We ran r²SCAN+rVV10 on a neutral tellurium monovacancy (VTe) in Nb2Te3 (C2/m, monoclinic) (site 4i at 0.38 0 0.85, Te-rich) and found that its formation energy of the unrelaxed defect is 2.75 eV and its Δμ_tot is 0.0 Bohr magnetons.
When a neutral yttrium monovacancy (VY) in Y4Ru3Au (P4/mmm, tetragonal) (site 2g at 0 0 0.36, Y-rich) is calculated with r²SCAN (remark: ends as Ru on Y's site beside a vacancy of Ru), the formation energy of the unrelaxed defect is 3.91 eV.
We ran r²SCAN on a neutral zinc monovacancy (VZn) in La3Rh7Zn2 (R-3m, rhombohedral) (Zn-rich) and found that its formation energy of the unrelaxed defect is 2.05 eV and its Δμ_tot is 0.0 Bohr magnetons.
When a neutral boron monovacancy (VB) in FeCo10B3 (Fm-3m, cubic) (B-rich) is calculated with r²SCAN, the formation energy of the unrelaxed defect is 1.75 eV and the Δμ_tot is 1.6 Bohr magnetons.
When a neutral aluminum monovacancy (VAl) in CuZn2AlS4 (I-42m, tetragonal) (Al-rich) is calculated with r²SCAN, the formation energy of the unrelaxed defect is 5.87 eV.
We ran r²SCAN on a neutral C vacancy in CaB2C2 (I4/mcm) (C-rich) and found that its formation energy of the unrelaxed defect is 3.79 eV and its Δμ_tot is 0.0 Bohr magnetons.
When a neutral barium monovacancy (VBa) in BaZnPF (P4/nmm, tetragonal) (Ba-rich) is calculated with r²SCAN, the formation energy of the unrelaxed defect is 6.65 eV and the Δμ_tot is 0.0 Bohr magnetons.
When a neutral S vacancy in BaAu2S2 (I41/amd) (S-rich) is calculated with r²SCAN+rVV10, the formation energy of the unrelaxed defect is 3.72 eV and the Δμ_tot is 0.0 Bohr magnetons.
When a neutral Sn vacancy in U3Ni3Sn4 (I-43d) (Sn-rich) is calculated with r²SCAN, the formation energy of the unrelaxed defect is 2.68 eV and the Δμ_tot is 0.1 Bohr magnetons.
When a neutral palladium monovacancy (VPd) in Zr2MnPd (P4/mmm, tetragonal) (Pd-rich) is calculated with r²SCAN, the formation energy of the unrelaxed defect is 2.21 eV and the Δμ_tot is 0.3 Bohr magnetons.
We ran r²SCAN on a neutral zinc monovacancy (VZn) in ZnAlPS (R3m, rhombohedral) (Zn-rich) and found that its formation energy of the unrelaxed defect is 3.93 eV.
We ran r²SCAN on a neutral palladium monovacancy (VPd) in FeSi-type PdGa (Pd-rich) and found that its formation energy of the unrelaxed defect is 1.88 eV and its Δμ_tot is 0.0 Bohr magnetons.
When a neutral silicon monovacancy (VSi) in La5Si3 (I4/mcm, tetragonal) (site 8h at 0.39 0.89 0, Si-rich) is calculated with r²SCAN, the formation energy of the unrelaxed defect is 2.75 eV and the Δμ_tot is -0.5 Bohr magnetons.
When a neutral scandium monovacancy (VSc) in ScFe6Ga6 (Immm, orthorhombic) (Sc-rich) is calculated with r²SCAN, the formation energy of the unrelaxed defect is 3.56 eV and the Δμ_tot is -2.3 Bohr magnetons.
We ran r²SCAN on a neutral oxygen monovacancy (VO) in Sr4Zr4O11 (Pm, monoclinic) (site 1a at 0.57 0 0.95, O-rich) and found that its formation energy of the unrelaxed defect is 6.56 eV and its Δμ_tot is 0.0 Bohr magnetons.
We ran r²SCAN on a neutral aluminum monovacancy (VAl) in Y10IrAl3 (P63/mmc, hexagonal) (Al-rich) and found that its formation energy of the unrelaxed defect is 2.29 eV.